First-principles data

Compound  Space group  Method  Average Bader volume of Ba [Å3]  Average Bader volume of Ir [Å3]  Average Bader volume of O [Å3]
orthorhombic Ba2IrO3  Immm  r2SCAN meta-GGA  23.2  19.0  13.1